compound  symmetry  system  functional  remark  result
Ta2C  P-3m1  Bi migration by the vacancy mechanism, on Ta's site, paired with a vacancy of Ta  RPBE on r²SCAN geometries  not checked against measurements  binding energy of the solute–vacancy pair (positive values mean binding) 2.64 eV
TaC  Fm-3m  La migration by the vacancy mechanism, on Ta's site, paired with a vacancy of Ta  DFT-r2SCAN  -  net Bader charge of the La atom in the transition state 1.50 e; magnetic moment of La at the transition state 0 μ_B; relaxation volume at the saddle point 20.3 Å³; shortest La-C interatomic distance at the saddle point 2.34 Å
HfZrO4  Pc  Ga on Hf's site next to Ta on Hf's site, polar orthorhombic phase, Hf and Zr in alternate (001) planes, charge +1, spin 1/2, about C1 symmetry, nucleus: Hf with 7 O at 2.03 to 2.37 Å, 2.37 Å from the atom with the most spin  PBEsol on HSE06 geometries  a lower, rearranged state exists; the isotropic part lacks core polarization  A$_{iso}$(¹⁷⁷Hf) -10.1 MHz; axial part (A∥ − A$_{iso}$)/2 of the ¹⁷⁷Hf hyperfine tensor 0.36 MHz
amorphous InGaZnO$_{4}$ surface with 6.9 OH groups per nm²  -  band of the Hf-O stretch of OH bonded to Ga and Hf (one mode per cell) at the reacting site after the step O-HfCl3* + H2O → O-HfCl2(OH)* + HCl (earlier: HfCl4 binds at O-H and loses Cl as HCl), A$_{cell}$ = 1.2 nm²  DFT-PBEsol  such values missed their lab check in r2SCAN+rVV10; one small patch, and a learned potential made the glass; other bonds also changed, which the equation doesn't show; the product may have lower forms  wave number (harmonic) 544 cm^-1
a-In-Zn-O (cation ratio In:Zn = 5:1)  -  In atom (bonded to 5 O; 3.28 Å from the defect) at interstitial H (charge -1; as H on metal; nearest metals In at 1.8 Å, In at 2.2 Å, In at 2.8 Å, In at 3.0 Å and In at 3.3 Å)  DFT-r2SCAN  not checked against measurements; a learned potential made the glass; the structure isn't a minimum in HSE06; usually not the lowest form at this charge; without the cell's charged background, about 0.2 eV higher per unit of positive charge; with the core hole its sign may differ  initial-state ΔBE(In 1s) vs. the In mean in the defect-free film -0.03 eV; initial-state In 1s core-level shift (CLS) from the same atom's binding energy in the pristine structure 0.09 eV
amorphous multicomponent oxide with In, Ga and Zn cations in a mole ratio of 4:1:1  -  nearest metal to an H on metal at an O vacancy holding one H (charge -1; with two electrons trapped on metals)  LAK ΔSCF on r²SCAN geometries  not checked against measurements; a learned potential made the glass; without the cell's charged background, about 0.2 eV higher per unit of positive charge; most sites may ionize in a larger cell; some sites aren't minima in HSE06; most sites are probably less stable than at charge +1  Ga 2p ⟨ΔE$_{b}$⟩ over 4 Ga sites (zero at the mean Ga binding energy of the film without defects) -0.12 eV; Ga 2p BE shift vs. the defect-free film's Ga mean (lowest of 4 Ga sites) -0.23 eV; XPS binding-energy shift of Ga 2p from the gallium average in the defect-free film (highest value among 4 sites where the probed atom is Ga) -0.05 eV
alpha-cristobalite SiO$_{2}$ (101) surface carrying 4.9 × 10¹⁴ single silanols/cm²  -  band of the bend of CH bonded to two C and Hf (mixed with the C-C stretch of CH bonded to two C and Hf; skeletal bend at Hf bonded to six C and two O; the 4th highest in wavenumber of 7 such; one mode per cell) at the reacting site after the step O-H* + Hf(MeCp)2Me(OMe) → O-Hf(MeCp)Me(OMe)* + MeCpH, A$_{cell}$ = 1.6 nm²  rev-vdW-DF2  such values missed their lab check in r2SCAN+rVV10; the product may have lower forms  wave number (harmonic) 929 cm^-1
β-gallium(III) oxide  -  Fe substituting for Ga (Fe$_{Ga}$), charge -1, spin 2, on the Ga site with 6 O at a mean 2.00 Å, about Cs symmetry, nucleus: Ga with 6 O at 1.95 to 2.10 Å, 3.11 Å from the atom with the most spin, mean of 2 alike  r²SCAN on HSE06 geometries  -  ⁶⁹Ga nuclear quadrupole coupling eQV_zz/h 13.0 MHz; spin-up minus spin-down electron count in the atom's Voronoi cell 0.001 electrons
amorphous Ga-Zn oxide (Ga:Zn = 1:1)  -  Ga atom (bonded to 4 O; 3.76 Å from the defect) at an O vacancy (charge 0; the missing O was bonded to 1 Ga and 2 Zn; nearest metals Ga at 1.5 Å, Zn at 1.6 Å, Zn at 1.7 Å, Zn at 3.5 Å and Zn at 3.6 Å)  LAK on r²SCAN geometries  such values missed their lab check; a learned potential made the glass  ⁷¹Ga QCC (C_Q) 14.7 MHz
amorphous multicomponent oxide with In, Ga and Zn cations in a mole ratio of 3:1:1  -  Ga atom (with a share of the trapped electrons; neighbours O at 1.93, 1.94 and 2.00 Å; nearest metal In at 2.66 Å; 2.24 Å from the defect) at an O vacancy holding one H (charge -1; as H on metal; the missing O was bonded to 2 In and 1 Ga; nearest metals In at 2.0 Å, Ga at 2.2 Å, In at 2.3 Å, In at 3.4 Å and Ga at 3.6 Å)  LAK ΔSCF on r²SCAN geometries  not checked against measurements; a learned potential made the glass; metals trap two of the electrons, and in HSE06 such forms are almost never as stable as charge +1; without the cell's charged background, about 0.2 eV higher per unit of positive charge  Ga 2p BE shift vs. mean Ga BE of the defect-free film 0.07 eV
a single Bi adatom on monolayer 1T-SnS2  -  -  DFT-PBEsol  the same calculation in r2SCAN+rVV10 missed its lab check on barriers  adatom migration barrier for hopping in the most favourable direction 0.523 eV
indium interfacial diffusion at the coincidence-lattice interface of Ir(111) against O-terminated SiO$_{2}$ α-quartz (0001)  -  coincidence-site match of 13:4 surface cells, θ = 13.9°, SiO$_{2}$ strain -0.4%, -0.4%  DFT-PBEsol  the same calculation in r2SCAN missed its lab check; an idealized interface; metastable, as the host can rebuild around the defect  energy of the In interstitial/interstitialcy relative to the lowest-energy In configuration there 0.34 eV